Relaxed structures from a DFT study of N on Ge's site at the perfect screw dislocation in Ge (Fd-3m)

They can include metastable forms and reference structures, such as a clean host or a free molecule. Learned potentials proposed many of the starting structures, and made any amorphous part.

The defect in the dipole's cell (Ge575N, charge +1), relaxed in r2SCAN:
576
Lattice="21.2816 -19.7002 2.0054 20.7081 19.7002 -2.014 0 0 16.0607" pbc="T T T"
Ge 30.175 10.246 -1.01
Ge 27.841 9.474 -0.787
Ge 13.864 6.903 -0.659
Ge 13.869 9.362 -0.719
Ge 25.517 6.214 -0.605
Ge 16.186 10.205 -0.587
Ge 23.179 10.276 -0.586
Ge 25.49 13.587 -0.619
Ge 18.553 6.14 -0.502
Ge 20.867 6.983 -0.5
Ge 20.857 9.445 -0.539
Ge 16.184 12.667 -0.546
Ge 23.17 12.743 -0.526
Ge 18.499 13.507 -0.478
Ge 18.587 3.68 -0.356
Ge 18.475 15.968 -0.334
Ge 20.781 16.82 -0.319
Ge 20.712 19.278 -0.054
Ge 16.462 0.38 -0.032
Ge 40.799 0.402 0.004
Ge 14.201 -0.473 0.051
Ge 27.628 -0.139 0.136
Ge 5.836 0.472 0.084
Ge 29.981 0.577 0.344
Ge 25.769 -3.638 0.423
Ge 14.124 -2.938 0.379
Ge 5.711 2.922 0.377
Ge 36.055 3.623 0.403
Ge 33.735 2.759 0.53
Ge 8.044 3.674 0.633
Ge 11.831 -6.297 0.749
Ge 11.842 -3.876 0.669
Ge 27.999 -2.63 0.723
Ge 8.043 6.154 0.74
Ge 30.454 -6.955 0.904
Ge 31.32 6.921 0.869
Ge 31.344 9.395 0.944
Ge 30.461 -9.426 0.969
Ge 10.358 9.423 1.024
Ge 9.477 -6.992 1.08
Ge 10.358 6.955 1.098
Ge 32.772 -6.161 1.25
Ge 28.955 6.195 1.192
Ge 12.694 10.195 1.245
N 26.442 0.785 1.337
Ge 28.92 3.748 1.256
Ge 26.68 10.283 1.27
Ge 26.676 12.754 1.337
Ge 32.762 -3.682 1.373
Ge 7.067 -2.776 1.435
Ge 26.608 2.698 1.426
Ge 12.751 2.8 1.404
Ge 15.048 6.107 1.395
Ge 24.364 6.994 1.429
Ge 17.36 9.403 1.436
Ge 24.355 9.46 1.406
Ge 15.07 3.644 1.546
Ge 22.042 6.17 1.511
Ge 17.368 6.941 1.481
Ge 19.677 10.242 1.47
Ge 19.667 12.703 1.523
Ge 15.009 13.485 1.451
Ge 21.983 13.541 1.506
Ge 4.752 -3.642 1.557
Ge 35.095 -2.934 1.604
Ge 22.075 3.708 1.644
Ge 10.76 -0.567 1.68
Ge 19.769 2.864 1.683
Ge 21.95 16.002 1.659
Ge 34.946 -0.484 1.893
Ge 24.801 -0.149 1.867
Ge 17.567 -0.448 2.035
Ge 2.286 0.439 1.986
Ge 12.978 0.372 1.965
Ge 19.874 0.408 1.975
Ge 37.274 0.373 1.991
Ge 6.974 -0.34 2.114
Ge 20.033 -16.84 2.279
Ge 22.338 -15.983 2.299
Ge 22.36 -3.582 2.311
Ge 17.61 -2.908 2.284
Ge 22.319 -13.522 2.441
Ge 20.003 -6.953 2.45
Ge 15.299 -3.754 2.387
Ge 24.715 -2.686 2.379
Ge 37.243 2.823 2.36
Ge 4.539 3.743 2.39
Ge 17.655 -12.755 2.482
Ge 24.633 -12.68 2.518
Ge 17.663 -10.285 2.536
Ge 19.985 -9.429 2.494
Ge 15.304 -6.217 2.53
Ge 22.327 -6.078 2.464
Ge 15.332 -13.605 2.573
Ge 24.637 -10.217 2.556
Ge 26.966 -6.917 2.645
Ge 10.63 -2.894 2.616
Ge 12.975 -9.516 2.736
Ge 26.953 -9.374 2.701
Ge 12.988 -7.059 2.742
Ge 32.495 3.607 2.654
Ge 29.29 -3.651 2.81
Ge 9.198 3.009 2.767
Ge 32.524 6.081 2.8
Ge 29.299 -6.119 2.858
Ge 29.893 0.512 2.966
Ge 9.104 0.599 3.05
Ge 30.174 10.249 3.007
Ge 8.302 -6.134 3.157
Ge 30.141 2.925 3.195
Ge 11.545 6.116 3.176
Ge 33.977 -7.051 3.25
Ge 8.317 -3.658 3.28
Ge 11.55 3.644 3.317
Ge 27.849 6.989 3.26
Ge 13.861 9.398 3.303
Ge 27.844 9.456 3.252
Ge 31.61 -2.906 3.411
Ge 25.556 6.102 3.39
Ge 13.869 6.932 3.363
Ge 16.186 10.214 3.429
Ge 23.175 10.268 3.426
Ge 25.484 13.574 3.384
Ge 25.567 3.604 3.515
Ge 18.545 6.133 3.51
Ge 20.862 6.972 3.511
Ge 20.854 9.435 3.474
Ge 16.177 12.676 3.469
Ge 23.166 12.733 3.486
Ge 18.492 13.516 3.539
Ge 36.279 -3.755 3.601
Ge 3.545 -2.838 3.624
Ge 16.266 2.82 3.609
Ge 38.585 -2.912 3.695
Ge 27.683 -0.618 3.655
Ge 23.23 2.902 3.688
Ge 18.578 3.67 3.652
Ge 18.468 15.979 3.686
Ge 20.773 16.826 3.702
Ge 38.522 -0.452 3.938
Ge 23.474 0.462 3.907
Ge 3.377 -0.392 3.984
Ge 21.14 -0.405 3.957
Ge 16.326 0.371 3.985
Ge 33.904 0.358 4.025
Ge 40.824 0.402 3.988
Ge 20.687 19.282 3.988
Ge 14.001 -0.487 4.098
Ge 5.636 0.46 4.065
Ge 23.516 -16.806 4.28
Ge 18.85 -16.029 4.319
Ge 18.8 -3.713 4.3
Ge 21.114 -2.859 4.276
Ge 31.667 -0.565 4.306
Ge 18.809 -6.177 4.447
Ge 14.119 -2.938 4.391
Ge 5.708 2.924 4.394
Ge 36.043 3.637 4.426
Ge 18.83 -13.565 4.468
Ge 25.806 -13.499 4.529
Ge 21.146 -12.716 4.457
Ge 21.148 -10.251 4.503
Ge 23.464 -9.406 4.547
Ge 16.491 -7.023 4.522
Ge 23.474 -6.938 4.496
Ge 25.844 -3.634 4.461
Ge 14.148 -12.8 4.625
Ge 16.48 -9.488 4.557
Ge 25.79 -6.101 4.608
Ge 11.785 -3.692 4.645
Ge 33.721 2.79 4.566
Ge 28.127 -12.683 4.705
Ge 14.162 -10.34 4.693
Ge 28.131 -10.225 4.725
Ge 11.784 -6.174 4.748
Ge 7.987 3.861 4.689
Ge 28.157 -2.793 4.752
Ge 7.998 6.281 4.773
Ge 30.47 -6.993 4.929
Ge 31.35 6.936 4.876
Ge 30.462 -9.451 4.987
Ge 10.363 9.426 5.048
Ge 31.355 9.406 4.954
Ge 9.468 -6.98 5.102
Ge 10.353 6.966 5.111
Ge 29.036 6.125 5.226
Ge 32.823 -6.298 5.251
Ge 32.844 -3.878 5.337
Ge 29.028 3.643 5.321
Ge 12.693 10.207 5.293
Ge 26.663 10.298 5.277
Ge 7.075 -2.818 5.416
Ge 15.045 6.092 5.407
Ge 24.372 6.951 5.411
Ge 17.359 9.401 5.449
Ge 24.357 9.429 5.399
Ge 26.659 12.759 5.352
Ge 12.76 2.763 5.451
Ge 22.039 6.168 5.523
Ge 17.365 6.935 5.496
Ge 19.678 10.241 5.482
Ge 19.67 12.705 5.534
Ge 15.013 13.484 5.477
Ge 21.988 13.547 5.517
Ge 4.755 -3.663 5.558
Ge 35.115 -2.943 5.617
Ge 26.723 2.813 5.558
Ge 15.077 3.622 5.562
Ge 9.069 0.551 5.694
Ge 19.756 2.86 5.692
Ge 22.056 3.712 5.67
Ge 21.959 16.011 5.671
Ge 26.902 0.35 5.822
Ge 35.161 -0.478 5.927
Ge 19.897 0.402 5.92
Ge 6.853 -0.389 5.98
Ge 17.592 -0.45 5.975
Ge 24.56 -0.383 6.002
Ge 37.422 0.372 6.006
Ge 12.856 0.326 6.125
Ge 2.28 0.437 6.054
Ge 20.039 -16.842 6.288
Ge 22.344 -15.993 6.309
Ge 22.274 -3.68 6.325
Ge 17.61 -2.906 6.282
Ge 15.3 -3.754 6.4
Ge 24.585 -2.837 6.373
Ge 37.262 2.818 6.361
Ge 4.536 3.742 6.404
Ge 22.324 -13.53 6.453
Ge 17.65 -12.758 6.498
Ge 24.638 -12.688 6.533
Ge 19.97 -9.451 6.51
Ge 19.972 -6.987 6.467
Ge 15.31 -6.217 6.533
Ge 22.287 -6.143 6.478
Ge 15.33 -13.601 6.597
Ge 17.652 -10.294 6.552
Ge 24.635 -10.227 6.57
Ge 9.197 2.876 6.636
Ge 12.979 -9.502 6.719
Ge 26.961 -9.418 6.713
Ge 12.986 -7.039 6.704
Ge 26.963 -6.955 6.655
Ge 32.498 3.629 6.703
Ge 29.331 -3.746 6.782
Ge 10.63 -3.024 6.776
Ge 32.52 6.104 6.825
Ge 29.299 -6.189 6.896
Ge 31.705 -0.635 6.95
Ge 30.175 10.245 7.018
Ge 10.728 -0.614 7.061
Ge 8.281 -6.135 7.179
Ge 11.523 6.113 7.189
Ge 27.838 7.017 7.228
Ge 27.84 9.47 7.239
Ge 33.976 -7.036 7.319
Ge 8.277 -3.663 7.326
Ge 31.652 -3.044 7.277
Ge 11.508 3.637 7.302
Ge 13.868 9.361 7.315
Ge 30.188 2.858 7.357
Ge 25.531 6.161 7.425
Ge 13.863 6.901 7.373
Ge 16.184 10.205 7.445
Ge 23.183 10.264 7.426
Ge 25.49 13.584 7.408
Ge 25.549 3.695 7.544
Ge 18.555 6.138 7.523
Ge 20.87 6.981 7.525
Ge 20.858 9.443 7.488
Ge 16.182 12.668 7.488
Ge 23.172 12.734 7.494
Ge 36.28 -3.758 7.62
Ge 3.564 -2.841 7.631
Ge 16.279 2.826 7.632
Ge 18.497 13.509 7.553
Ge 38.581 -2.91 7.724
Ge 23.232 2.886 7.685
Ge 18.584 3.675 7.669
Ge 18.473 15.97 7.701
Ge 20.778 16.823 7.714
Ge 33.832 0.31 7.885
Ge 23.292 0.427 7.934
Ge 38.517 -0.454 8.007
Ge 3.513 -0.391 8.008
Ge 20.996 -0.419 7.996
Ge 27.858 -0.407 8.023
Ge 16.474 0.378 7.974
Ge 40.8 0.404 8.032
Ge 20.707 19.281 7.979
Ge 14.208 -0.471 8.065
Ge 5.833 0.472 8.116
Ge 23.51 -16.803 8.306
Ge 18.859 -16.023 8.328
Ge 18.772 -3.721 8.317
Ge 21.079 -2.875 8.291
Ge 30.065 0.537 8.323
Ge 14.125 -2.937 8.403
Ge 5.71 2.923 8.409
Ge 36.061 3.618 8.43
Ge 18.835 -13.563 8.479
Ge 21.149 -12.718 8.468
Ge 21.146 -10.256 8.517
Ge 16.473 -7.027 8.54
Ge 23.462 -6.953 8.511
Ge 18.789 -6.185 8.463
Ge 25.772 -3.656 8.451
Ge 25.806 -13.498 8.554
Ge 14.144 -12.78 8.645
Ge 16.474 -9.49 8.575
Ge 23.462 -9.415 8.562
Ge 25.781 -6.119 8.615
Ge 28.097 -2.827 8.637
Ge 33.747 2.75 8.551
Ge 14.147 -10.31 8.708
Ge 11.843 -3.876 8.695
Ge 8.043 3.673 8.666
Ge 28.12 -12.665 8.774
Ge 28.127 -10.212 8.775
Ge 11.832 -6.297 8.776
Ge 8.043 6.153 8.775
Ge 31.351 6.965 8.901
Ge 30.469 -9.458 9.02
Ge 30.475 -7.001 8.961
Ge 31.36 9.427 8.976
Ge 9.476 -6.992 9.107
Ge 10.357 6.954 9.143
Ge 10.355 9.424 9.08
Ge 28.997 6.269 9.225
Ge 32.784 -6.178 9.286
Ge 28.988 3.848 9.301
Ge 12.695 10.191 9.282
Ge 26.68 10.285 9.297
Ge 32.79 -3.699 9.401
Ge 12.75 2.798 9.434
Ge 15.049 6.105 9.424
Ge 24.359 7.002 9.439
Ge 24.353 9.465 9.422
Ge 26.678 12.755 9.364
Ge 7.067 -2.778 9.463
Ge 22.041 6.17 9.539
Ge 17.369 6.939 9.508
Ge 17.361 9.402 9.464
Ge 19.677 10.244 9.497
Ge 15.009 13.482 9.488
Ge 21.984 13.539 9.529
Ge 4.752 -3.644 9.585
Ge 35.114 -2.941 9.639
Ge 26.707 2.906 9.571
Ge 15.067 3.64 9.573
Ge 19.668 12.705 9.552
Ge 10.767 -0.568 9.706
Ge 19.758 2.86 9.71
Ge 22.064 3.706 9.674
Ge 21.952 16.001 9.687
Ge 34.97 -0.491 9.921
Ge 26.646 0.445 9.94
Ge 24.386 -0.397 10.003
Ge 2.283 0.441 10.018
Ge 12.989 0.37 9.99
Ge 19.841 0.403 9.994
Ge 37.289 0.372 10.022
Ge 17.544 -0.45 10.057
Ge 6.976 -0.342 10.143
Ge 20.032 -16.838 10.307
Ge 22.338 -15.983 10.328
Ge 22.251 -3.691 10.338
Ge 17.603 -2.91 10.31
Ge 15.295 -3.752 10.415
Ge 24.558 -2.842 10.388
Ge 37.25 2.822 10.389
Ge 4.538 3.746 10.422
Ge 22.318 -13.521 10.471
Ge 17.651 -12.767 10.511
Ge 24.633 -12.68 10.55
Ge 19.968 -9.458 10.524
Ge 19.963 -6.995 10.479
Ge 22.277 -6.152 10.492
Ge 15.331 -13.611 10.602
Ge 17.65 -10.301 10.566
Ge 24.635 -10.217 10.587
Ge 15.306 -6.212 10.559
Ge 10.633 -2.894 10.644
Ge 26.951 -9.373 10.734
Ge 26.96 -6.913 10.674
Ge 32.543 3.635 10.686
Ge 12.987 -9.5 10.766
Ge 12.993 -7.047 10.772
Ge 29.305 -3.645 10.782
Ge 9.199 3.007 10.798
Ge 32.543 6.105 10.83
Ge 29.296 -6.118 10.887
Ge 30.096 0.593 10.959
Ge 30.179 10.263 11.04
Ge 9.109 0.596 11.078
Ge 8.304 -6.133 11.186
Ge 30.19 3.002 11.232
Ge 11.548 6.11 11.211
Ge 33.978 -7.056 11.291
Ge 8.32 -3.657 11.309
Ge 27.847 7.015 11.294
Ge 13.864 9.396 11.337
Ge 27.847 9.477 11.285
Ge 31.618 -2.894 11.419
Ge 11.552 3.638 11.351
Ge 25.52 6.208 11.448
Ge 13.872 6.928 11.395
Ge 23.172 10.275 11.447
Ge 25.486 13.575 11.413
Ge 18.543 6.132 11.538
Ge 20.857 6.98 11.534
Ge 20.852 9.441 11.5
Ge 16.189 10.211 11.461
Ge 16.179 12.673 11.503
Ge 23.166 12.737 11.51
Ge 36.277 -3.758 11.645
Ge 16.259 2.818 11.638
Ge 25.532 3.753 11.555
Ge 18.494 13.515 11.57
Ge 38.582 -2.912 11.733
Ge 3.546 -2.838 11.654
Ge 23.23 2.9 11.701
Ge 18.568 3.669 11.679
Ge 18.469 15.978 11.72
Ge 20.775 16.823 11.733
Ge 27.97 -0.333 11.914
Ge 38.515 -0.453 11.981
Ge 3.378 -0.392 12.014
Ge 21.004 -0.415 12.032
Ge 16.324 0.371 12.022
Ge 23.279 0.443 11.983
Ge 40.819 0.401 12.026
Ge 20.688 19.279 12.021
Ge 14.002 -0.487 12.132
Ge 33.948 0.363 12.058
Ge 5.638 0.46 12.094
Ge 23.515 -16.804 12.311
Ge 18.775 -3.724 12.336
Ge 21.079 -2.872 12.313
Ge 18.855 -16.028 12.35
Ge 14.123 -2.937 12.424
Ge 31.729 -0.568 12.352
Ge 5.709 2.924 12.424
Ge 18.831 -13.565 12.499
Ge 21.147 -12.717 12.489
Ge 21.145 -10.252 12.535
Ge 23.462 -6.941 12.527
Ge 18.798 -6.186 12.481
Ge 25.756 -3.622 12.471
Ge 36.06 3.642 12.458
Ge 25.806 -13.495 12.561
Ge 16.482 -9.488 12.59
Ge 23.463 -9.407 12.58
Ge 16.483 -7.025 12.555
Ge 25.78 -6.093 12.635
Ge 28.067 -2.753 12.635
Ge 33.743 2.795 12.6
Ge 14.164 -12.789 12.657
Ge 28.127 -12.678 12.738
Ge 14.167 -10.332 12.725
Ge 11.787 -3.687 12.677
Ge 7.988 3.861 12.719
Ge 28.128 -10.218 12.759
Ge 11.788 -6.168 12.78
Ge 8 6.281 12.802
Ge 31.356 6.948 12.905
Ge 30.448 -9.414 13.031
Ge 30.445 -6.938 12.985
Ge 31.358 9.415 12.985
Ge 9.471 -6.969 13.135
Ge 10.353 6.972 13.139
Ge 10.36 9.435 13.074
Ge 32.815 -6.29 13.284
Ge 29.039 6.145 13.254
Ge 12.691 10.212 13.322
Ge 26.661 10.308 13.314
Ge 32.811 -3.871 13.373
Ge 7.078 -2.817 13.446
Ge 29.036 3.666 13.36
Ge 15.048 6.089 13.439
Ge 24.342 9.475 13.441
Ge 26.661 12.766 13.386
Ge 12.763 2.758 13.484
Ge 22.027 6.185 13.549
Ge 17.367 6.934 13.527
Ge 24.341 7.017 13.46
Ge 17.362 9.399 13.48
Ge 19.68 10.241 13.513
Ge 15.01 13.485 13.508
Ge 21.991 13.544 13.548
Ge 4.758 -3.663 13.587
Ge 26.686 2.949 13.566
Ge 15.079 3.62 13.596
Ge 19.673 12.704 13.564
Ge 35.093 -2.941 13.652
Ge 9.073 0.55 13.723
Ge 19.746 2.865 13.719
Ge 22.04 3.728 13.674
Ge 21.963 16.008 13.7
Ge 26.798 0.518 13.908
Ge 35.145 -0.478 13.987
Ge 6.856 -0.389 14.009
Ge 17.565 -0.449 14.036
Ge 24.501 -0.364 13.99
Ge 19.853 0.411 14.003
Ge 2.282 0.437 14.084
Ge 37.41 0.372 14.052
Ge 12.86 0.324 14.162
Ge 20.039 -16.842 14.322
Ge 22.345 -15.99 14.342
Ge 17.608 -2.906 14.325
Ge 15.299 -3.754 14.438
Ge 22.262 -3.669 14.359
Ge 24.568 -2.811 14.417
Ge 37.264 2.819 14.399
Ge 4.537 3.744 14.434
Ge 22.325 -13.527 14.486
Ge 17.655 -12.754 14.531
Ge 19.973 -9.446 14.543
Ge 19.973 -6.982 14.5
Ge 22.288 -6.134 14.513
Ge 15.337 -13.596 14.631
Ge 24.64 -12.681 14.566
Ge 17.656 -10.29 14.584
Ge 24.637 -10.217 14.604
Ge 15.311 -6.215 14.569
Ge 26.962 -9.399 14.743
Ge 12.987 -7.035 14.738
Ge 26.955 -6.93 14.684
Ge 9.199 2.876 14.665
Ge 32.506 3.634 14.726
Ge 12.983 -9.497 14.752
Ge 29.215 -3.535 14.849
Ge 10.632 -3.022 14.809
Ge 29.249 -6.047 14.922
Ge 32.521 6.104 14.852
Ge 31.63 -0.612 15
Ge 10.729 -0.612 15.095
Ge 8.282 -6.13 15.213
Ge 11.526 6.109 15.212
Ge 31.608 -3.018 15.304
Ge 11.51 3.635 15.33
Ge 27.835 7.022 15.262
Ge 33.97 -7.029 15.351
Ge 8.279 -3.659 15.359
Ge 30.2 2.859 15.382
Ge 25.509 3.766 15.558
Ge 36.268 -3.756 15.652
Ge 3.568 -2.841 15.66
Ge 16.283 2.827 15.668
Ge 23.216 2.92 15.682
Ge 38.574 -2.911 15.754
Ge 33.783 0.325 15.929
Ge 38.514 -0.456 16.045
Ge 3.517 -0.391 16.036
Ge 21.045 -0.398 16.047
Ge 23.355 0.478 15.976
Ge 23.511 -16.803 16.337
Ge 21.103 -2.85 16.34
Ge 18.861 -16.022 16.363
Ge 18.791 -3.708 16.355
Ge 18.838 -13.56 16.513
Ge 21.151 -12.713 16.501
Ge 21.15 -10.249 16.549
Ge 23.469 -6.937 16.546
Ge 18.801 -6.172 16.499
Ge 25.808 -13.496 16.584
Ge 16.479 -9.484 16.607
Ge 23.465 -9.402 16.596
Ge 16.482 -7.02 16.574
Ge 14.145 -12.776 16.676
Ge 14.15 -10.307 16.74
Ge 25.785 -6.103 16.651
Ge 28.121 -12.66 16.801
Ge 28.128 -10.205 16.8
